amorphous InGaZnO4 of low density (5.24 g/cm³), O atom (bonded to 1 In, 1 Ga and 1 Zn; 2.84 Å from the defect) at an O vacancy holding one H (charge +1; as H on metal; the missing O was bonded to 1 In, 1 Ga and 1 Zn; nearest metals Ga at 1.5 Å, Zn at 2.4 Å, In at 3.3 Å, Zn at 3.4 Å and Zn at 3.4 Å) by LAK on r²SCAN geometries (remark: such values missed their lab check; a learned potential made the glass) => NQCC C_Q for ¹⁷O 5.10 MHz
amorphous In-Ga oxide (In:Ga = 2:1), O atom (bonded to 2 In and 1 Ga; 2.67 Å from the defect) at interstitial H (charge -1; as H on metal; nearest metals In at 1.9 Å, In at 1.9 Å, Ga at 2.5 Å, Ga at 2.6 Å and In at 3.2 Å) by DFT (r2SCAN) (remark: such values missed their lab check; a learned potential made the glass; usually not the lowest form at this charge; includes a lasting rearrangement of the glass) => NQCC C_Q for ¹⁷O 4.48 MHz, EFG tensor asymmetry 0.32
amorphous multicomponent oxide with In, Ga and Zn cations in a mole ratio of 1:3:6, O atom (bonded to 1 Ga and 2 Zn; 2.88 Å from the defect) at interstitial H (charge -1; as a hydroxyl; nearest metals Zn at 2.5 Å, Zn at 2.6 Å, In at 2.7 Å, Ga at 3.0 Å and Zn at 3.0 Å) by LAK on r²SCAN geometries (remark: such values missed their lab check; a learned potential made the glass; it may ionize in a larger cell; metals trap two of the electrons, and in HSE06 such forms are almost never as stable as charge +1; includes a lasting rearrangement of the glass) => NQCC C_Q for ¹⁷O 3.66 MHz
amorphous In-Ga-Zn oxide (In:Ga:Zn = 1:3:2), O atom (bonded to 2 Ga and 2 Zn; 2.91 Å from the defect) at an O vacancy (charge 0; the missing O was bonded to 1 Ga and 3 Zn; nearest metals Zn at 1.4 Å, Ga at 1.6 Å, Zn at 2.0 Å, Zn at 2.0 Å and Ga at 3.1 Å) by LAK on r²SCAN geometries (remark: such values missed their lab check; a learned potential made the glass; the sign means little, as η is near 1) => NQCC C_Q for ¹⁷O 2.52 MHz